compound  symmetry  system  method  remark  surface energy [J/m²]
Zr2Ta3Ir  P63/mmc  (10-10) surface, 14.3 Å film  MACE-MPA-0 (machine-learned potential)  -  1.92
Sr4RhAg  C2/c, monoclinic  (0 1 0) surface plane, thickness t = 14.4 Å  PET-OMAD-S (machine-learned potential)  -  0.26
HfNi2Cu  I4/mmm, tetragonal  (1 0 0) surface plane, thickness t = 3.8 Å  DFT-PBEsol  -  2.31
Ba2MgF6  I4/mmm, tetragonal  (1 0 0) surface plane, thickness t = 8.0 Å  WC  doubtful: it includes the strain energy of another functional's geometry  0.54
RbCaCO3F  P-6m2, hexagonal  (11-20) surface plane, thickness t = 12.8 Å  DFT-r2SCAN  -  0.49
BaSiF6  R-3m  (11-20) surface, 3.6 Å film  DFT-PBEsol  -  0.28
Mg4RhNi  P4/mmm  (110) surface, 6.6 Å film  PET-OMat-S (machine-learned potential)  -  1.15
Cs2PbF2Cl2  I4/mmm, tetragonal  (1 0 0) surface plane, thickness t = 4.9 Å  DFT-PBEsol  -  0.14
In2GeSTe2  I4mm, tetragonal  (1 1 0) surface plane, thickness t = 11.8 Å  DFT-r2SCAN  -  0.11
UVC2  Pnma, orthorhombic  (1 0 0) surface plane, thickness t = 13.8 Å  CHGNet 0.3.0 (machine-learned potential)  -  2.40
Sc4SbBi3  P2/c, monoclinic  (0 1 0) surface plane, thickness t = 8.3 Å  DFT-HSE06  doubtful: it includes the strain energy of another functional's geometry  0.95
RbCl3  P-1, triclinic  (1 0 0) surface plane, thickness t = 16.5 Å  DFT (LDA)  doubtful: it includes the strain energy of another functional's geometry  0.10
Mg2In7  P-31m  (0001) surface, 21.9 Å film  DFT-HSE06  doubtful: it includes the strain energy of another functional's geometry  0.53
MgAuAg3  Cmcm, orthorhombic  (0 0 1) surface plane, thickness t = 8.1 Å  DFT-HSE06  doubtful: it includes the strain energy of another functional's geometry  0.97
Sc2N  P63mc  (11-20) surface, 6.4 Å film  PET-OMAD-S (machine-learned potential)  doubtful: the cells may differ in a second way, such as a distortion that only some of them made, so their differences needn't come from the stated change  1.57
Mo2GaC  R3m, rhombohedral  (11-20) surface plane, thickness t = 9.0 Å  r²SCAN+D3(BJ)+SOC  doubtful: it includes the strain energy of another functional's geometry  2.74